formula	space group	functional	result	observed
CaPbTeO6	P312, trigonal	r²SCAN+rVV10	ρ 6.28 g/cm³; decomposition energy (negative if stable) 7 meV atom⁻¹; E_coh per atom 4.46 eV atom⁻¹	-
LiMg2AlSe4	Pc	r²SCAN	ρ 3.35 g/cm³; decomposition energy (negative if stable) 4 meV atom⁻¹; E_coh per atom 3.70 eV atom⁻¹	-
CaLu2O4	Pnma, orthorhombic	r²SCAN	ρ 8.20 g/cm³; decomposition energy (negative if stable) 32 meV atom⁻¹; E_coh per atom 6.80 eV atom⁻¹	density = 8.09 g/cm³ (CaFe2O4 type, single crystal, X-ray diffraction)
Na2BaPbS4	I-42m, tetragonal	r²SCAN+rVV10	ρ 4.04 g/cm³; E_coh per atom 3.73 eV atom⁻¹	-
rock-salt VH	Fm-3m	r²SCAN	ρ 5.72 g/cm³; decomposition energy (negative if stable) 51 meV atom⁻¹; E_coh per atom 3.70 eV atom⁻¹; density of states at the Fermi level 0.78 per eV per atom	VH (phase not stated): density = 5.4 g/cm³
In2Mo3O12	Pbcn, orthorhombic	r²SCAN	ρ 3.74 g/cm³; decomposition energy (negative if stable) -38 meV atom⁻¹; E_coh per atom 5.32 eV atom⁻¹	-
Ce(TeO3)2	P21/c, monoclinic	r²SCAN	ρ 5.86 g/cm³; decomposition energy (negative if stable) -3 meV atom⁻¹; E_coh per atom 4.79 eV atom⁻¹	-
CsPdSi	C2/m	r²SCAN+rVV10	ρ 5.17 g/cm³; decomposition energy (negative if stable) 27 meV atom⁻¹; E_coh per atom 3.73 eV atom⁻¹; density of states at the Fermi level 0.41 per eV per atom	-
r-TiAl2	-	r²SCAN	ρ 3.59 g/cm³; decomposition energy (negative if stable) -20 meV atom⁻¹; E_coh per atom 4.43 eV atom⁻¹; density of states at the Fermi level 0.33 per eV per atom	density = 3.512 g/cm³ (X-ray density)
anti-K2NiF4-type K4OBr2	-	r²SCAN	ρ 2.51 g/cm³; decomposition energy (negative if stable) -2 meV atom⁻¹	-
TbAl2Si2	P-3m1, trigonal	r²SCAN	ρ 4.46 g/cm³; decomposition energy (negative if stable) -9 meV atom⁻¹; density of states at the Fermi level 0.31 per eV per atom	-
Ca3AsBr3	Pm-3m, cubic	r²SCAN+rVV10	ρ 3.54 g/cm³; decomposition energy (negative if stable) -13 meV atom⁻¹; E_coh per atom 4.07 eV atom⁻¹	-
RhIr2Te5Se	Cm	r²SCAN	ρ 9.51 g/cm³; decomposition energy (negative if stable) 29 meV atom⁻¹; E_coh per atom 4.10 eV atom⁻¹; density of states at the Fermi level 0.25 per eV per atom	-
KScO2	R-3m	r²SCAN	ρ 3.53 g/cm³; decomposition energy (negative if stable) -108 meV atom⁻¹; E_coh per atom 5.66 eV atom⁻¹	density = 3.46 g/cm³ (α-NaFeO2 type, powder)
AgAlSe2	P3m1, trigonal	r²SCAN+rVV10	ρ 5.76 g/cm³; decomposition energy (negative if stable) 74 meV atom⁻¹; E_coh per atom 3.72 eV atom⁻¹	AgAlSe2 (chalcopyrite, I-42d): density = 5.07 g/cm³ (X-ray)
D03 NdMg3	-	r²SCAN	ρ 3.55 g/cm³; decomposition energy (negative if stable) -36 meV atom⁻¹; density of states at the Fermi level 0.45 per eV per atom	-
HfIrGe	Pnma, orthorhombic	r²SCAN	ρ 14.94 g/cm³; decomposition energy (negative if stable) -85 meV atom⁻¹; E_coh per atom 6.68 eV atom⁻¹; density of states at the Fermi level 0.58 per eV per atom	-
YCo2Al2C	P4/mmm, tetragonal	r²SCAN	ρ 5.51 g/cm³; decomposition energy (negative if stable) 221 meV atom⁻¹; E_coh per atom 5.02 eV atom⁻¹; density of states at the Fermi level 0.37 per eV per atom	-
ZrPtSn	F-43m, cubic	r²SCAN+rVV10	ρ 10.47 g/cm³; decomposition energy (negative if stable) -252 meV atom⁻¹; E_coh per atom 6.34 eV atom⁻¹	-
MgIn2Se4	I-4	r²SCAN+rVV10	ρ 4.80 g/cm³; decomposition energy (negative if stable) 11 meV atom⁻¹; E_coh per atom 3.47 eV atom⁻¹	-
Ni2SbTe	P-6m2, hexagonal	r²SCAN	ρ 8.60 g/cm³; decomposition energy (negative if stable) 42 meV atom⁻¹; E_coh per atom 3.73 eV atom⁻¹; density of states at the Fermi level 0.59 per eV per atom	-
Tl8Si3Te3S7	P1	r²SCAN+rVV10	ρ 6.19 g/cm³; decomposition energy (negative if stable) 76 meV atom⁻¹; E_coh per atom 3.47 eV atom⁻¹	-
Na2ZrN2	P-3m1, trigonal	r²SCAN+rVV10	ρ 3.20 g/cm³; E_coh per atom 4.45 eV atom⁻¹; density of states at the Fermi level 0.231 per eV per atom	-
ZrPdPt	I4mm, tetragonal	r²SCAN+rVV10	ρ 12.66 g/cm³; decomposition energy (negative if stable) 69 meV atom⁻¹; E_coh per atom 6.44 eV atom⁻¹; density of states at the Fermi level 0.51 per eV per atom	-
TlBiMoO6	Fmm2, orthorhombic	r²SCAN+U	ρ 7.53 g/cm³	-
ZrCu2P2	P-3m1, trigonal	r²SCAN	ρ 6.04 g/cm³; decomposition energy (negative if stable) -79 meV atom⁻¹; E_coh per atom 4.83 eV atom⁻¹; density of states at the Fermi level 0.11 per eV per atom	-
Cs2RbYF6	Fm-3m	r²SCAN	ρ 4.09 g/cm³; E_coh per atom 4.72 eV atom⁻¹	-
Na3LuBr6	C2, monoclinic	r²SCAN+rVV10	ρ 4.07 g/cm³; decomposition energy (negative if stable) 5 meV atom⁻¹; E_coh per atom 3.59 eV atom⁻¹	-
BiICl2	P-1	vdW-DF3-opt2	ρ 4.79 g/cm³	-
PrPaO4	P4/mmm, tetragonal	r²SCAN	ρ 8.73 g/cm³; decomposition energy (negative if stable) 34 meV atom⁻¹	-
UWO6	P4, tetragonal	r²SCAN	ρ 6.88 g/cm³; decomposition energy (negative if stable) 31 meV atom⁻¹; E_coh per atom 6.55 eV atom⁻¹	-
CuAlS2	Pmc21, orthorhombic	r²SCAN	ρ 3.50 g/cm³; decomposition energy (negative if stable) 13 meV atom⁻¹; E_coh per atom 4.31 eV atom⁻¹	CuAlS2 (chalcopyrite, I-42d): density = 3.47 g/cm³